Simulation summary

Within r2SCAN, a Si-on-Hf antisite in hafnon (HfSiO4) (in its lowest form at each charge) (remark: not checked against measurements) is found to have a lowest eigenvalue of the elastic dipole tensor in charge state 0 (positive for lattice expansion) of -24.4 eV, a P2 (q = 0), elastic dipole tensor eigenvalue with P1 ≤ P2 ≤ P3 (positive for expansion) of -19.8 eV and a largest principal value of the elastic dipole tensor in charge state 0 (positive for lattice expansion) of -2.0 eV. a V_O complex with 2 N replacing 2 neighboring O, near the a-Al2O3/a-In3GaZn2O8 interface (0.4 Å into the amorphous Al2O3 from interface 1) was studied in TASK (remark: one site in one model; shallow levels aren't counted), where its q(EF = E_VBM), a-In3GaZn2O8 equals 1 e and its most stable charge state when EF lies at the CBM of a-In3GaZn2O8 equals 0.00 e. Within r2SCAN+rVV10 + transition-state theory with a kT/h prefactor, a Si-centred dangling bond with O₂Si back-bonds near the interface of SiO2 on Si(001), model #2 (0.9 Å into the amorphous SiO2 from interface 1, total charge 0, reaction: Si• + H2O → Si-OH + H) (remark: one path at one site in one model; the bonds that change differ from those named; not checked against measurements) is found to have a base-10 logarithm of the reverse rate constant (s⁻¹) including zero-point energy at 125 °C of 6.0 and a base-10 logarithm of the reverse rate constant (s⁻¹) including zero-point energy at 400 °C of 9.1. I atom elimination from C2F3I upon gas-phase electron capture to leave the C2F3⁻ anion (parent molecule: trifluoroiodoethylene) was studied in CCSD(T)//ωB97X-D3(BJ) (remark: not checked against measurements), where its reaction threshold energy from thermochemistry at 0 K equals 0.48 eV. Within rev-vdW-DF2, Bi_S in free-standing monolayer 2H-WS2 (remark: a lower bound, as the guest's own compounds aren't counted; not checked against measurements) is found to have a neutral defect formation energy under W-rich conditions, with μ_Bi referenced to solid Bi of 1.66 eV and a neutral defect formation energy under S-rich conditions, with μ_Bi referenced to solid Bi of 2.91 eV. The etch step (*O)SnF3 + HF(g) + H2O(g) → *OH + H2O(g) + SnF4(g) (HF breaking the last Sn-O back bond, with H2O as the proton's relay; once the site has reacted with 2 HF; Sn in place of the reacting Si atom; the site also has a dative bond to *OH) on α-cristobalite SiO2(101) slab terminated by 4.9 single Si–OH groups per nm² of surface (1.63 nm² cell) was studied in rev-vdW-DF2//r2SCAN+rVV10 (remark: r2SCAN+rVV10 missed its lab check on barriers; a barrierless path may exist; a higher saddle may lie on the way; other bonds change too; the saddle covers only a later part of the step; the saddle covers only part of the step), where its backward activation energy Ea,b (adsorbed products as reference) equals 0.54 eV. A C atom (in C4H4S; bonded to H and 2 C, and to Co of the surface; C-C 1.43 to 1.45 Å, C-surface Co 2.30 Å) of reacted thiophene (rearranged) on clean Co(0001) (coverage 1.19 per nm²) was studied in r2SCAN ΔSCF on r2SCAN+rVV10 geometries (remark: not checked against measurements; other products may be lower), where its core-level C 1s binding-energy shift (relative to C bonded to H and 2 C in gaseous thiophene, after adding the adsorbate-free surface's work function) equals -0.91 eV, its initial-state part of the C 1s shift (relative to C bonded to H and 2 C in gaseous thiophene, after adding the adsorbate-free surface's work function) equals 2.21 eV and its final-state (screening) part of the C 1s shift (relative to C bonded to H and 2 C in gaseous thiophene, after adding the adsorbate-free surface's work function) equals -3.12 eV. A pair made of O at the C position and a C vacancy in 4H-SiC (4H polytype, charge -1, spin 1/2, on the hexagonal site of C and the quasi-cubic site of C, about Cs symmetry, nucleus: O with 3 Si at 1.81 to 1.85 Å, part of the defect, 2.83 Å from the atom with the most spin) was studied in HSE06, where its principal component of A(¹⁷O) with the smallest absolute value equals -71.3 MHz, its ¹⁷O A-tensor eigenvalue of intermediate magnitude equals -71.6 MHz, its largest-magnitude principal value of the ¹⁷O hyperfine tensor equals -75.9 MHz and its core-polarization contribution to the ¹⁷O isotropic hyperfine coupling constant equals -0.39 MHz.